Simulation summary

[r2SCAN+rVV10] freestanding (100)-oriented nonpolar Pbcn Hf0.5Zr0.5O2 thin film with a thickness of 6 cation layers, Miller indices referred to a 4.9 × 5.7 × 5.2 Å cell, alternating Hf and Zr planes, 1 H2O adsorbed per 30 Å² cell on each surface (remark: not checked against measurements): ⟨d_bond⟩ in cation layer 1 from the surface (both faces averaged) = 2.077 Å, ⟨d_bond⟩ in cation layer 2 from the surface (both faces averaged) = 2.090 Å, ⟨d_bond⟩ in cation layer 3 from the surface (both faces averaged) = 2.089 Å
[r2SCAN+rVV10] free-standing (112) slab of tetragonal (P42/nmc) HfO2 with 10 cation layers, indices defined for lattice constants 3.6, 3.6, 5.2 Å, nothing adsorbed (remark: not checked against measurements; the film left that phase as it relaxed, and what it became depends on the search): ⟨d_bond⟩ in cation layer 1 from the surface (both faces averaged) = 2.060 Å, ⟨d_bond⟩ in cation layer 2 from the surface (both faces averaged) = 2.124 Å, ⟨d_bond⟩ in cation layer 3 from the surface (both faces averaged) = 2.125 Å, ⟨d_bond⟩ in cation layer 4 from the surface (both faces averaged) = 2.130 Å, ⟨d_bond⟩ in cation layer 5 from the surface (both faces averaged) = 2.129 Å
[r2SCAN+rVV10] (111) slab in vacuum with 4 cation layers cleaved from bulk cubic ZrO2 (space group P-43m), bare slab, symmetry preserved (remark: not checked against measurements; keeps its phase only while its symmetry is held): mean nearest-neighbor cation–anion distance in cation layer 1 from the face with higher E_vac = 2.182 Å, mean nearest-neighbor cation–anion distance in cation layer 2 from the face with higher E_vac = 2.178 Å, mean nearest-neighbor cation–anion distance in cation layer 3 from the face with higher E_vac = 2.179 Å, mean nearest-neighbor cation–anion distance in cation layer 4 from the face with higher E_vac = 2.179 Å
[r2SCAN+rVV10] freestanding anatase (I41/amd) TiO2 (112) slab with 6 cation layers, with 1 adsorbed HF per face in a 29 Å² surface unit cell (remark: not checked against measurements): ⟨d_bond⟩ in cation layer 1 from the surface (both faces averaged) = 1.890 Å, ⟨d_bond⟩ in cation layer 2 from the surface (both faces averaged) = 1.941 Å, ⟨d_bond⟩ in cation layer 3 from the surface (both faces averaged) = 1.945 Å